Q: What does r²SCAN give for an Au_Hf center in baddeleyite-type HfO2 (net spin moment: 1 μB for charge -4, 0 μB for charge -5) (remark: it has rearranged away from the named sites; one charge is never the lowest (negative U); an unsure charge correction; the host also self-traps holes; such barriers missed their lab check, and real ones can be far lower)?
A: The classical barrier to hole trapping by the defect in charge state -5, from configuration-coordinate curves is 2.22 eV and the E_b (Marcus), hole capture, q = -5 is 0.95 eV.

Q: What does HISS give for In on Si's site in diamond cubic Si (Fd-3m) (net spin 1 μB at charge 0 and 0 μB at charge -1) (remark: such barriers missed their lab check, and real ones can be far lower)?
A: The classical barrier for electron capture at charge state 0 (configuration-coordinate diagram) is 1.33 eV.

Q: What does DD-r2SCAN give for a Mo_Si center in 4H-CSi (P63mc, no. 186) (quasi-cubic Si site, spin moment 1 μB in charge state +1 and 2 μB in charge state 0) (remark: from an extrapolated curve; such barriers missed their lab check, and real ones can be far lower)?
A: The classical barrier to hole trapping by the defect in charge state 0, from configuration-coordinate curves is 0.63 eV.

Task: estimate the r²SCAN result for As on Si's site in alpha-quartz SiO2 (P3221) (net spin 1 μB at charge 0 and 0 μB at charge -1) (remark: one charge is never the lowest (negative U); such barriers missed their lab check, and real ones can be far lower).
Answer: classical barrier for electron capture at charge state 0 (configuration-coordinate diagram) 0.29 eV, Marcus barrier height for electron trapping at the defect with charge 0 0.36 eV, classical barrier to hole trapping by the defect in charge state -1, from configuration-coordinate curves 1.07 eV and E_b (Marcus), hole capture, q = -1 0.54 eV

Task: estimate the DD-r2SCAN result for a Cr_In center in bixbyite In2O3 (at the In site with 6 O neighbors (average distance 2.19 Å), spin moment 1 μB in the +2 charge state and 2 μB in the +1 charge state) (remark: such barriers missed their lab check, and real ones can be far lower).
Answer: classical barrier for electron capture at charge state +2 (configuration-coordinate diagram) 0.38 eV

Q: What does HISS give for a Ga_i center in GaInO4Zn (P2/m, no. 10) (cation-ordered cell, M = 1 μB at charge +2, M = 0 μB at charge +1, metastable structure in charge state +2) (remark: one charge is never the lowest (negative U); the same atoms are lower as another defect; such barriers missed their lab check, and real ones can be far lower)?
A: The classical barrier for electron capture at charge state +2 (configuration-coordinate diagram) is 0.00 eV, the Marcus barrier height for electron trapping at the defect with charge +2 is 0.00 eV, the classical barrier to hole trapping by the defect in charge state +1, from configuration-coordinate curves is 1.07 eV and the E_b (Marcus), hole capture, q = +1 is 1.24 eV.

Q: What does HISS give for a Hg_Ga center in hexagonal GaN (net spin moment: 1 μB for charge 0, 0 μB for charge -1) (remark: from an extrapolated curve; such barriers missed their lab check, and real ones can be far lower)?
A: The classical barrier to hole trapping by the defect in charge state -1, from configuration-coordinate curves is 0.16 eV.

Q: What does HISS give for Zn on Si's site in beta-Si3N4 (P63/m) (net spin 1 μB at charge -1 and 0 μB at charge -2) (remark: from an extrapolated curve; such barriers missed their lab check, and real ones can be far lower)?
A: The classical barrier to hole trapping by the defect in charge state -2, from configuration-coordinate curves is 0.44 eV.

Q: What does DD-r2SCAN give for Si on Zr's site in monoclinic ZrO2 (P21/c) (net spin 0 μB at charge 0 and 1 μB at charge -1, in a metastable form at charge -1) (remark: from an extrapolated curve; such barriers missed their lab check, and real ones can be far lower)?
A: The classical barrier for electron capture at charge state 0 (configuration-coordinate diagram) is 0.04 eV and the Marcus barrier height for electron trapping at the defect with charge 0 is 0.06 eV.

Q: What does HISS give for the (Ga_Si + Vac_Si) complex in zinc-blende GeSi (alloy with ordered site occupancy, spin-only moment 1 μ_B at charge state 0, 0 μ_B at charge state -1) (remark: the same atoms are lower as another defect; the spin is unsure; may be a broken-symmetry spin state; one vibration describes it poorly; from an extrapolated curve; such barriers missed their lab check, and real ones can be far lower)?
A: The classical barrier for electron capture at charge state 0 (configuration-coordinate diagram) is 1.65 eV.

Task: estimate the r²SCAN result for P on Al's site in α-Al2O3 (R-3c) (net spin 0 μB at charge +2 and 1 μB at charge +1) (remark: one charge is never the lowest (negative U); from an extrapolated curve; such barriers missed their lab check, and real ones can be far lower).
Answer: classical barrier for electron capture at charge state +2 (configuration-coordinate diagram) 0.01 eV, Marcus barrier height for electron trapping at the defect with charge +2 0.01 eV and E_b (Marcus), hole capture, q = +1 0.20 eV

Q: What does HSE give for the (Vac_O + Vac_O) complex in beta-Ga2O3 (C2/m, no. 12) (3-fold Ga-coordinated O site (mean distance 1.91 Å) and 3-fold Ga-coordinated O site (mean distance 1.87 Å), total magnetic moment 1 μB for q = +3 and 0 μB for q = +2, metastable configuration for q = +3) (remark: one charge is never the lowest (negative U); the pair isn't bound at some charges; from an extrapolated curve; such barriers missed their lab check, and real ones can be far lower)?
A: The classical barrier for electron capture at charge state +3 (configuration-coordinate diagram) is 0.67 eV.

Q: What does HSE give for Cr on Ge's site in diamond-cubic Ge (Fd-3m) (net spin 2 μB at charge 0 and 3 μB at charge -1) (remark: may be a broken-symmetry spin state; the carrier changes its orbital on the way; from an extrapolated curve; such barriers missed their lab check, and real ones can be far lower)?
A: The classical barrier for electron capture at charge state 0 (configuration-coordinate diagram) is 0.22 eV and the classical barrier to hole trapping by the defect in charge state -1, from configuration-coordinate curves is 0.09 eV.

Q: What does HISS give for a Co_Hf center in HfO4Zr (Pc, no. 7) (net spin moment: 5 μB for charge 0, 4 μB for charge -1) (remark: the same atoms are lower as another defect; a real capture probably passes through an excited state; the carrier changes its orbital on the way; from an extrapolated curve; such barriers missed their lab check, and real ones can be far lower)?
A: The classical barrier for electron capture at charge state 0 (configuration-coordinate diagram) is 2.30 eV.